clean TiN(100) versus NH2/NH-terminated amorphous Si3N4 (4.3 and 4.3 nm⁻², respectively), initial uptake of tricarbonyl(trimethylenemethane)ruthenium after the inhibitor pyridine (100 Pa; a layer with a one-molecule gap in each cell wherever it stays), precursor at 10 Pa; transition-state theory on optB88-vdW//r²SCAN+rVV10 (no better than guessing on published processes) (remark: r2SCAN+rVV10 missed its lab check on sticking probabilities; first steps on ideal surfaces, not a film's selectivity; one patch of a glass that a learned potential made; the limits are for a further step that takes 1 s or no time; the slab has a lower form; this approach missed its lab check on selectivity; uptake on TiN(100) may be too low); lower limit of log10(uptake rate on TiN(100) / uptake rate on Si3N4) at 150 °C -14.2; lower limit of log10(uptake rate on TiN(100) / uptake rate on Si3N4) at 250 °C -12.9; lower limit of log10(uptake rate on TiN(100) / uptake rate on Si3N4) at 350 °C -12.9; upper limit of log10 of the uptake rate on TiN(100) over that on Si3N4 at 150 °C -9.3; upper limit of log10 of the uptake rate on TiN(100) over that on Si3N4 at 250 °C -6.5; upper limit of log10 of the uptake rate on TiN(100) over that on Si3N4 at 350 °C -5.8